Simulation summary

HCHO(ads) on PF3-precovered Rh(111) with a PF3 areal density of 3.0 × 10^14 cm⁻², in-plane cell area 1.01 nm² / rev-vdW-DF2 / minimum adsorbate–surface C–Rh distance: 2.08 Å / minimum adsorbate–surface O–Rh distance: 2.14 Å / C–H bond length in the adsorbate: 1.10 Å / C–O bond length in the adsorbate: 1.39 Å